Computed values

## Sc3GeO [Pm-3m]
r²SCAN results
atomic volume: 16.2 A^3/atom

## Rb3YI6 [R-3]
GGA-PBEsol results
elastic stiffness c13: 6.74 GPa
elastic stiffness c33: 9.97 GPa
elastic stiffness c44: 3.39 GPa
Hill-averaged Poisson ratio: 0.357
polycrystalline longitudinal sound velocity: 1.899 km/s
transverse elastic wave velocity in the polycrystal: 0.896 km/s

## Os2O5 [C2/m]
TM results
atomic volume: 13.0 A^3/atom

## Cd4HgSeTe4 [I-4m2]
r²SCAN results
atomic volume: 33.9 A^3/atom

## CsRb2KH4 [Cmmm]
HSE results
electron effective mass m*: 0.50 m₀

## InGaS2Te [Cc]
r²SCAN results
atomic volume: 29.1 A^3/atom

## ZrNi2As2 [I4/mmm]
TPSS results
calculated band gap: 0.00 eV

## YScZnIn [F-43m], on the lattice of YScAgIn
r²SCAN results
remark: doubtful
electron-phonon resistivity at 300 K: 36.4 μΩ cm

## Cd2PbS2Te [P3m1]
MS1 results
hole conductivity effective mass (directional harmonic mean): 0.327 m₀

## MgVCl6 [R-3]
GGA-PBEsol results
formation energy per atom: -1.39 eV/atom

## MgLa2 [P4/mmm]
HSE results
atomic volume: 34.1 A^3/atom

## HgBiOSe [C2]
HSE results
calculated min. direct gap: 2.252 eV

## InAl3P3As [P3m1], on the lattice of InGa3P3As
r²SCAN results
average nearest-neighbor distance: 2.403 Å
mean distance d_avg of the 4 nearest atoms from the Al site: 2.412 Å

## MgHg4STe4 [I-4m2], 3 GPa
HISS+SOC results
calculated band gap: 0.75 eV

## InAlSe2 [Cc]
GGA-PBEsol results
remark: doubtful: it relaxed to a cell whose proportions differ from the given one's by over 8%
formation energy per atom: -0.60 eV/atom

## MgZnS2 [P-4m2]
RPA@r2SCAN results
relative total energy (R3m phase taken as zero): 0.36 meV atom⁻¹

## La2Zn2PSbO2 [P4mm], +3% uniaxial strain along [100]
r2SCAN+SOC results
remark: doubtful: the gap is so narrow that the bands may be crossed or inverted
calculated min. direct gap: 0.032 eV

## CsBiS2 [R-3m]
GGA-PBEsol results
compression modulus: 41 GPa

## Ir2Ru [Immm]
SevenNet-l3i5 (machine-learned potential) results
remark: without LO-TO splitting
highest optical phonon frequency at Γ: 189 cm-1

## KCoO2 [P4/nmm]
AK13 results
remark: not the ground state
maximum local spin moment: 2.926 μ_B

## MoPd2 [R-3m]
LDA results
D(E) averaged from about 0.2 eV below to about 0.2 eV above E_F: 1.080 states/eV per atom
mean magnitude of the group velocity on the Fermi surface: 4.132 10⁵ m/s

## Cu2HgSnSe2Te2 [Fmm2], [010] axis strained uniaxially by -1%
v2-sregTM results
D(E) averaged from about 0.2 eV below to about 0.2 eV above E_F: 0.084 states/eV per atom

## ZrNi6Si4 [P-6m2]
PET-OMat-S (machine-learned potential) results
formation energy per atom: -0.67 eV/atom

## CaLaPdCu [Amm2]
GGA-PBEsol results
D(E) averaged from about 0.2 eV below to about 0.2 eV above E_F: 0.687 states/eV per atom
mean magnitude of the group velocity on the Fermi surface: 3.864 10⁵ m/s
Hill-averaged shear modulus G_H: 21.02 GPa
E_Hill: 56.02 GPa
unscreened plasma energy averaged over polarisation directions: 3.780 eV
orientation-averaged ρλ product: 15.58 10⁻¹⁶ Ω m²